Formula	Space group	Case	Functional	Result
monoclinic C₇H₁₂Cl₆N₆O₆	#5	at 1 GPa	TASK	calculated direct band gap 4.907 eV
TiSn3SSe7	P3m1	+0.75% biaxial strain in the (0001) plane	PET-MAD-S 1.6+D3(BJ) (machine-learned potential)	atomic volume 24.9 Å³/atom